| compound | theory | remark | result |
|---|---|---|---|
| K2PtCl4(100)/Ge2As2Te5(0001) heterostructure | r2SCAN+rVV10 with HSE06 band edges | - | valence band offset ΔE_v (positive if lower in Ge2As2Te5) -0.961 eV; conduction band offset ΔE_c (positive if lower in Ge2As2Te5) 1.66 eV |
| 1L-ZrSe3/As(0001) interface | r2SCAN+rVV10 | - | rigid work of separation 0.290 J/m^2; interlayer spacing at the contact 3.36 Å; WF of the contact 4.49 eV; vacuum-level shift ΔE_vac upon sheet adsorption 0.470 eV |
| Fm-3m Pd(110) on I41/amd TbPO4(100) | r2SCAN+rVV10 | - | shortest interatomic distance across the interface 2.09 Å; interface dipole 0.0286 eV |
| film of Ti(10-11) on BiOCl(001) | r2SCAN+rVV10 | this method failed a lab check: work of separation | ideal work of separation 1.58 J/m^2 |
| film of PbF2(111) on BeO(11-20) | r2SCAN+rVV10 | - | ideal work of separation 0.954 J/m^2; shortest interatomic distance across the interface 1.60 Å; interface dipole -1.03 eV |
| AuBi on amorphous SiO2 | r2SCAN with HSE06 band edges | a learned potential made the glass; doubtful | p-type barrier height 5.22 eV |
| film of TaN(10-10) [P-6m2] on PtF4(100) | r2SCAN+rVV10 | this method failed a lab check: work of separation | ideal work of separation 1.22 J/m^2 |
| film of Cr2AlC(0001) on InF3(01-12), coincidence cell 2 | r2SCAN+rVV10 | this method failed a lab check: work of separation | ideal work of separation 2.49 J/m^2 |